{"formula": "AgZn2InTe4 (silver zinc indium telluride)", "sg": "I-42m", "xc": "HSE", "computed minimum direct band gap [eV]": 1.53}
{"formula": "CaC2 (calcium carbide)", "sg": "Immm", "xc": "r²SCAN+rVV10", "E_form [eV per atom]": 0.1, "expt.": "CaC2 (I4/mmm): formation enthalpy = -62.76 kJ/mol (298 K)"}
{"formula": "NaBePdBr5 (sodium beryllium palladium bromide)", "sg": "Pm", "xc": "r²SCAN+rVV10", "remark": "without LO-TO splitting", "top zone-centre optical mode [1/cm]": 556}
{"formula": "AsCs2F6Na", "sg": "Fm-3m", "xc": "r²SCAN", "magnetization M [μB per atom]": 0.0}
{"formula": "LaCoH5 (lanthanum cobalt hydride)", "sg": "Immm", "xc": "r²SCAN+rVV10", "highest magnetic moment on any atom [Bohr magnetons]": 0.63, "μ_0M [T]": 0.00, "ferromagnetic stabilization energy relative to the lowest competing magnetic order [meV per magnetic atom]": -132}
{"formula": "LiSnF3", "sg": "R3m", "xc": "r²SCAN", "E_form [eV per atom]": -2.7}
{"formula": "SnAs (tin arsenide)", "sg": "F-43m", "xc": "r²SCAN+rVV10", "computed band gap [eV]": 0.0}
{"formula": "SrCuGe (strontium copper germanide)", "sg": "P-6m2", "xc": "r²SCAN, from the optical spectrum", "conduction-electron plasma energy [eV]": 4.77}
{"formula": "B4GdNd3O12", "sg": "P1", "xc": "r²SCAN, at 300 K with vibrations", "vibrationally corrected r²SCAN volume at 300 K [Å³ per atom]": 12.27}
{"formula": "Li2BaAg2Bi2 intermetallic", "sg": "R-3m", "xc": "PBEsol with the coupling to phonons", "Sommerfeld coefficient [mJ/(mol K²)]": 3.36}
{"formula": "NaBiTi2O6 (sodium bismuth titanium oxide)", "sg": "R3", "xc": "HSE", "V/N [Å³ per atom]": 12}
{"formula": "NaBa2O (sodium barium oxide)", "sg": "I4/mcm", "xc": "r²SCAN+rVV10", "E_form [eV per atom]": -1.4}